gaseous CpH (name: cyclopentadiene) was studied in G0W0@ωB97X-D3(BJ)//ωB97X-D3(BJ) (remark: not checked against measurements), where its BE of occupied level 10 (levels counted from the highest, degeneracies grouped) equals 22.6 eV, its BE of occupied level 11 (levels counted from the highest, degeneracies grouped) equals 22.7 eV and its BE of occupied level 12 (levels counted from the highest, degeneracies grouped) equals 26.7 eV.